DFT results

Within HISS, an iridium dopant on a zinc site (Ir(Zn)) in zincite (ZnO) (net spin 2 μB at charge +1 and 3 μB at charge 0) is found to have a ΔQ (+1/0) of 7.59 amu^½ Å and a maximum atomic displacement between charge states +1 and 0 of 0.85 angstrom.

interstitial H near the interface of Al2O3 on cation-terminated In0.5Ga0.5As(001) (4.3 Å into the In0.5Ga0.5As from interface 1, the upper cation-terminated (001) face of In0.5Ga0.5As against Al2O3, bonded to 1 As at charge +1, bonded to 1 Ga at charge -1) was studied in HSE06 (remark: one site in one model; one charge is only metastable; its depth differs with its charge; this method missed its lab check; includes rebonding), where its ΔQ (+1/-1) equals 12.2 amu^½ Å.

Sn on La's site in hexagonal La2O3 (P-3m1) (net spin 0 μB at charge -1 and 1 μB at charge -2, in a metastable form at charge -1) was studied in DD-r2SCAN (remark: one charge is never the lowest (negative U)), where its ΔQ (-1/-2) equals 9.69 amu^½ Å and its maximum atomic displacement between charge states -1 and -2 equals 0.63 angstrom.

Within HSE06, a rhenium dopant on a magnesium site (Re(Mg)) in rock-salt MgO (net spin 1 μB at charge +4 and 2 μB at charge +3) (remark: an unsure charge correction) is found to have a ΔQ (+4/+3) of 1.04 amu^½ Å and a maximum atomic displacement between charge states +4 and +3 of 0.08 angstrom.

Within DD-r2SCAN, an yttrium dopant on a tin site (Y(Sn)) in rutile SnO2 (net spin 1 μB at charge 0 and 0 μB at charge -1) is found to have a ΔQ (0/-1) of 3.38 amu^½ Å and a maximum atomic displacement between charge states 0 and -1 of 0.17 angstrom.

The oxygen self-interstitial (O(i)) in polar orthorhombic HfO2 (Pca21, orthorhombic) (net spin 1 μB at charge +1 and 0 μB at charge 0) was studied in HISS (remark: one charge is never the lowest (negative U)), where its ΔQ (+1/0) equals 3.20 amu^½ Å and its maximum atomic displacement between charge states +1 and 0 equals 0.20 angstrom.

Within HSE06, a nitrogen dopant on an oxygen site (N(O)) in bixbyite Sc2O3 (net spin 2 μB at charge +3 and 1 μB at charge +2) (remark: one charge is never the lowest (negative U)) is found to have a ΔQ (+3/+2) of 1.86 amu^½ Å and a maximum atomic displacement between charge states +3 and +2 of 0.15 angstrom.

A silver dopant on an aluminum site (Ag(Al)) in α-Al2O3 (net spin 2 μB at charge 0 and 1 μB at charge -1) was studied in DD-r2SCAN, where its ΔQ (0/-1) equals 1.84 amu^½ Å and its maximum atomic displacement between charge states 0 and -1 equals 0.15 angstrom.